Calculated properties

The (100) facet of Ca3RhCu in Pmmn (12.6 Å film) was studied in HISS, where its work function equals 3.04 eV.
Within BLYP, Sb substituting for Si (site 2 of 2) in W2TiSi2C5 in P3m1 (1 in 8) is found to have a density of states within about 0.4 eV of the Fermi level of 0.401 states/eV per atom.
The (100) facet of RbMnP in P4/nmm (13.4 Å film) was studied in HSE06 (remark: doubtful: it includes the strain energy of another functional's geometry), where its surface energy equals 0.40 J/m2.
O-site S in antiperovskite Ba3SnO in Pm-3m (1 in 8) was studied in r2SCAN, where its lattice constant a equals 5.534 Å, its mean distance from the doped site to its 6 nearest neighbours equals 2.961 Å and its change in volume per atom equals 3.737 %.
Cu-site Cd in Ag7Cu2 in R-3 (1 in 8) was studied in r2SCAN (remark: doubtful), where its density of states within about 0.4 eV of the Fermi level equals 0.235 states/eV per atom.
Zn-site Li in ordered ZnSnP1.5Sb0.5 in C2 (12.5% Li) was studied in AM05, where its theoretical widest gap near the Fermi level equals 0.362 eV and its theoretical gap between filled and empty levels equals 0.000 eV.
The (10-11) surface of Nb2Mo3 in R-3m (11.2 Å film) was studied in r2SCAN+rVV10, where its surface energy equals 3.50 J/m2.
The (100) facet of ZrPd2Au in I4/mmm (8.1 Å film) was studied in r2SCAN, where its work function equals 4.26 eV.
The (100) surface of Mg2In5Bi in Pbam (10.2 Å film) was studied in HSE06, where its theoretical band gap equals 0.00 eV.
Within LDA, a neutral vacancy on the Ag sublattice (12-fold site) in Ag6Sn5 in C2/m (33-atom cell, Ag-rich) (remark: doubtful: it includes the strain energy of another functional's geometry) is found to have a defect formation energy of 0.72 eV.
Within r2SCAN, a neutral V vacancy (4-fold site) in V4C3 in Cmmm (28-atom cell, C-rich) is found to have a defect formation energy of 2.70 eV.
Within SevenNet-0 (machine-learned potential), a neutral vacancy on the Mo sublattice in MoCuAl4 in I4/mmm (24-atom cell, from the pure elements) (remark: doubtful: it relaxed to a cell whose proportions differ from the given one's by over 8%) is found to have a defect formation energy of 1.70 eV.
ordered SnCdSTe0.75Se0.25 in Fmm2 was studied in r2SCAN, where its density equals 6.039 g/cm³, its mean distance to the nearest neighbour equals 2.789 Å, its lattice constant a equals 8.361 Å, its lattice constant b equals 11.74 Å, its lattice constant c equals 16.98 Å and its mean distance from Se to its 6 nearest neighbours equals 3.025 Å.
Within PBEsol, I-site S in vacancy-ordered double perovskite Cs2TeI6 (1 in 24) (remark: doubtful: the moment doesn't fit the electron count, so bands are partly filled on this k-mesh) is found to have a net spin moment of the cell of 0.611 μB and a largest spin moment on one atom of 0.151 μB.
Within PBEsol+SOC, a thin film exposing the (001) face of Ti2Nb (about 13 Å thick) is found to have a density of states within about 0.2 eV of the Fermi level of 1.711 states/eV per atom.
Neutral interstitial In in ordered In0.625Ga0.125Al0.25As in Pm (32-atom cell, from the pure elements) was studied in HSE06 (remark: doubtful: it includes the strain energy of another functional's geometry), where its defect formation energy equals 2.65 eV.
Within AM05, Mo-site Nb (site 3 of 3) in WMo6 in I4/mmm (16.7% Nb) is found to have a density of states within about 0.4 eV of the Fermi level of 0.541 states/eV per atom.
Within LDA, ordered Ga1.5Al0.5NAs in Cm is found to have a density of states within about 0.4 eV of the Fermi level of 0.131 states/eV per atom.
The (11-20) facet of IrCo in P-6m2 (4.0 Å film) was studied in HISS, where its density of states within about 0.2 eV of the Fermi level equals 0.156 states/eV per atom, its spin polarisation near the Fermi level equals 0.86 % and its largest spin moment on one atom equals 2.480 μB.
CsCl-type PdIn was studied in r2SCAN, where its density of states within about 0.4 eV of the Fermi level equals 0.323 states/eV per atom.
MnSnPb in Ima2 was studied in r2SCAN (remark: doubtful: it includes the strain energy of another functional's geometry), where its energy of mixing from MnSn2 and MnPb2 in the I4/mcm structure equals 40.40 meV/atom.
Within MS-PBEl, CdZn2Te3 in C2221 is found to have a theoretical widest gap near the Fermi level of 1.182 eV and a theoretical gap between filled and empty levels of 1.182 eV.
The (010) surface of Sc2S3 in C2/c (10.8 Å film) was studied in WC, where its electron affinity equals 4.21 eV.
Within LDA, the (010) facet of ordered Cd0.75Hg0.25S0.75Se0.25 in Cm (8.4 Å film) (remark: doubtful: it includes the strain energy of another functional's geometry) is found to have a surface energy of 0.45 J/m2.
Within BLYP, Nb-site Ta in TiNbV4 in F-43m (1 in 4) (remark: doubtful: it includes the strain energy of another functional's geometry) is found to have a substitution energy of -0.11 eV.
Within HSE06, Ti3CoRu2Si3 in Amm2 (remark: doubtful: it includes the strain energy of another functional's geometry) is found to have an energy of mixing from TiCoSi and TiRuSi in the P-62m structure of 6.031 meV/atom.
Within PBEsol, Ge-site Rh in lithium niobate-type ZnGeO3 (12.5% Rh) is found to have a theoretical widest gap near the Fermi level of 1.103 eV and a theoretical gap between filled and empty levels of 0.000 eV.
I substituting for Cl in BaBi4O6Cl2 in I4/mmm (1 in 4) was studied in rVV10, where its substitution energy equals 0.72 eV.
Within HSE06, Co-site Re in TaCo2 in Fd-3m (1 in 16) (remark: doubtful: it includes the strain energy of another functional's geometry) is found to have a substitution energy of -4.22 eV.
Within HSE06, the (100) facet of Fe8Pt in I4/mmm (17.1 Å film) (remark: doubtful: it includes the strain energy of another functional's geometry) is found to have a surface energy of 1.94 J/m2.
Within OFR2, YAgAl in P-6m2 is found to have a density of states within about 0.4 eV of the Fermi level of 0.570 states/eV per atom.
The (101) facet of CaCu8As4 in I4/m (10.7 Å film) was studied in r2SCAN+rVV10 (remark: doubtful: it includes the strain energy of another functional's geometry), where its surface energy equals 1.26 J/m2.